First-principles data

* Pb$_2$NiSr in No. 63: PBEsol cell volume per atom 26.0 Å^3/atom
* Br$_3$F in No. 36, 4 GPa: optPBE-vdW calculated lowest direct bandgap 1.392 eV
* PbCdTe$_2$ in No. 123: PBEsol C13 16.16 GPa, C33 114.4 GPa, C44 13.66 GPa, ν$_H$ 0.297, longitudinal wave speed c$_L$ in a polycrystal 3.168 km s⁻¹, polycrystalline transverse sound velocity 1.704 km s⁻¹
* Cd$_3$PbS$_4$ in No. 6, (001) plane strained biaxially by +1.5%: HSE06 unit-cell edge length a 7.191 Å, unit-cell edge length b 4.266 Å, c-axis lattice parameter 7.288 Å, crystal density 5.009 g cm⁻³, mean nearest-neighbour distance 2.585 Å, shortest S–neighbor distance in the first coordination shell 2.555 Å
* Cd3GeS3Te in Amm2, -1.5% biaxial strain in the (001) plane: r²SCAN m$_h$* (harmonic average over directions) 0.604 m_e, E$_{strain}$ 1.812 meV atom⁻¹, direction-averaged in-plane stress σ$_{ip}$ (positive for tension) -0.729 GPa
* SrCaCr2O8 in I-4m2: r²SCAN CBM effective mass 1.41 m_e
* Ca2NdRuO6 in Fm-3m: r²SCAN (remark: doubtful: the cell isn't fully relaxed) magnetization M 0.27 μB per atom
* PbSn4O9 in C2: r2SCAN+rVV10 calculated bandgap 2.69 eV